crystal; functional; remark; result
glassy Te0.526Se0.284As0.19; r2SCAN+D3; a learned potential made the glass; form. energy 0.0682 eV/atom
non-crystalline La-Ti-Zr-Si-O (cation ratio La:Ti:Zr:Si = 55:30:10:5); r2SCAN; a learned potential made the glass; εs 23.4
glassy Al0.86Hf0.07Si0.07O1.57; r2SCAN+rVV10; a learned potential made the glass; "density ρ 3.734 g/cm^3; elastic modulus (E) 153 GPa; avg. CN of cations 4.74; mean nearest-neighbour bond distance 1.832 Å; energy of formation from the elements -3.24 eV/atom"
glassy Si0.46Sr0.31Al0.23O1.58; a learned potential; -; "density ρ 3.163 g/cm^3; total atom concentration 68.64 atoms/nm³; cation coordination number (average) 4.966"
amorphous Sn63In37 oxide; r2SCAN+rVV10; a learned potential made the glass; "density ρ 6.738 g/cm^3; elastic modulus (E) 126 GPa; avg. CN of cations 5.87; mean nearest-neighbour bond distance 2.103 Å; energy of formation from the elements -1.77 eV/atom"
glassy Hf0.58Al0.27Ti0.15O1.86; r2SCAN with HSE06's shift; a learned potential made the glass; "calculated Tauc optical gap 4.39 eV; refractive index at a wavelength of 633 nm 2.068"
glassy Sb0.49Te0.32In0.19; r2SCAN with HSE06's shift; a learned potential made the glass; refractive index at a wavelength of 1550 nm 5.735
glassy silicon lanthanum aluminum oxynitride (Si0.61La0.34Al0.05O1.335N0.313); r2SCAN with HSE06's shift; a learned potential made the glass; refractive index at a wavelength of 633 nm 1.826
glassy Si0.64Ge0.36Ox; r2SCAN+rVV10; a learned potential made the glass; "density ρ 2.772 g/cm^3; elastic modulus (E) 62.6 GPa; avg. CN of cations 4.00; mean nearest-neighbour bond distance 1.667 Å; energy of formation from the elements -2.52 eV/atom"
glassy Ge0.3Se0.3Te0.29Sn0.11; r2SCAN with HSE06's shift; a learned potential made the glass; refractive index at a wavelength of 1550 nm 3.923
glassy silicon aluminum boron oxynitride (Si0.74Al0.16B0.1O1.181N0.459); r2SCAN; a learned potential made the glass; εs 5.43
glassy Zn0.4Ga0.27Al0.17Sn0.16O1.38; r2SCAN; a learned potential made the glass; εs 11.2
glassy Se0.6Ge0.2Sb0.15S0.05; r2SCAN+rVV10; a learned potential made the glass; "density ρ 4.469 g/cm^3; elastic modulus (E) 16.6 GPa; average coordination number 2.60; mean nearest-neighbour bond distance 2.462 Å; energy of formation from the elements -0.204 eV/atom"
glassy In0.57Al0.3Zr0.13O1.57; r2SCAN; a learned potential made the glass; εs 15.1
amorphous Si55Y36Ca9 oxynitride with 53% N; r2SCAN+rVV10; a learned potential made the glass; "density ρ 3.842 g/cm^3; elastic modulus (E) 130 GPa; avg. CN of cations 5.03; mean nearest-neighbour bond distance 2.090 Å; energy of formation from the elements -2.31 eV/atom"
glassy S0.71Si0.29; r2SCAN with HSE06's shift; "a learned potential made the glass; this method failed a lab check: Tauc gap, between like materials"; calculated Tauc optical gap 3.65 eV
glassy Si0.68Zn0.32O1.68; r2SCAN with HSE06's shift; a learned potential made the glass; "calculated Tauc optical gap 4.73 eV; refractive index at a wavelength of 633 nm 1.568"
glassy Si0.72P0.28O2.14; r2SCAN with HSE06's shift; a learned potential made the glass; "calculated Tauc optical gap 7.75 eV; refractive index at a wavelength of 633 nm 1.490"
a-Fe0.86P0.14; r2SCAN; a learned potential made the glass; "density ρ 7.259 g/cm^3; average coordination number 12.4; mean nearest-neighbour bond distance 2.569 Å; energy of formation from the elements -0.0423 eV/atom"
amorphous Al50Hf36Si14 oxide; r2SCAN; a learned potential made the glass; εs 12.5
glassy Te-Sb (10 at.% Sb, balance Te); r2SCAN+rVV10; a learned potential made the glass; "elastic modulus (E) 20.1 GPa; average coordination number 2.39; energy of formation from the elements 0.0925 eV/atom"
glassy Ge0.45Se0.28Sb0.17Te0.1; r2SCAN with HSE06's shift; "a learned potential made the glass; this method failed a lab check: Tauc gap, between like materials"; calculated Tauc optical gap 0.380 eV
glassy Si0.61P0.25Al0.14O2.06; r2SCAN with HSE06's shift; a learned potential made the glass; "calculated Tauc optical gap 7.60 eV; refractive index at a wavelength of 633 nm 1.464"
amorphous La77Lu23 oxide; r2SCAN; a learned potential made the glass; εs 22.5